Simulation summary

At the r2SCAN level, Ca2TaO3 (space group Immm) (at 12 GPa) shows a volume per atom of 11.5 Å³ per atom.
According to r2SCAN, Al₄NAs₃ (space group Amm2, no. 38) has a density of 3.757 g/cc, a ⟨d_NN⟩ of 2.188 Å, an a of 3.782 Å, a b-axis lattice constant of 7.602 Å, a c-axis lattice parameter of 10.66 Å and a ⟨d⟩ from the N site to its 4 NNs of 2.075 Å.
At the r2SCAN level, MgHg₄S₅ (magnesium mercury sulfide) (space group P3m1, no. 156) (-2% uniaxial strain parallel to [1-100]) shows a volume per atom of 25.3 Å³ per atom.
According to r2SCAN, CoPtNi₂Si₄ (cobalt platinum nickel silicide) (space group Amm2, no. 38) (Amm2-ordered, unlike-pair fraction 50%) has a volume per atom of 12.0 Å³ per atom.